Compound  Symmetry  Functional  Result
Ni₂₅Si₉  No. 147  r2SCAN meta-GGA  Ni 3d partial density of states at the Fermi level per eV per Ni atom 0.59; Si 3p partial density of states at the Fermi level per eV per Si atom 0.28
CsLiSi₂O₅  No. 4  r2SCAN meta-GGA  electron m* at 8° relative to the a–b plane normal 0.46 mₑ; b-axis electron effective mass 0.47 mₑ; effective mass mn* for electrons 8° away from the a axis 0.50 mₑ
HoZrSb  No. 139  r²SCAN+rVV10  avg. Bader charge (Ho) 1.38 e; avg. Bader charge (Zr) 0.57 e; avg. Bader charge (Sb) -1.94 e
Mg3Ga2Cl8  C2/m  r²SCAN+rVV10  E above hull 84 meV/atom; energy of cohesion 3.44 eV per atom; ρ 2.50 g/cm³